DFT results

[r²SCAN+rVV10] H-covered Rh(100) at a coverage of 20.9 H atoms/nm², starting from the clean surface, 1.15 nm² cell (remark: from a provisional projection; its electronic state is in doubt; r2SCAN+rVV10's magnetism here may be an artefact): mean H-Rh ICOHP for added hydrogen bonded to 2 Rh = -2.13 eV, ICOBI-derived mean bond order of H–Rh bonds formed by added H having 2 Rh in the first coordination shell = 0.33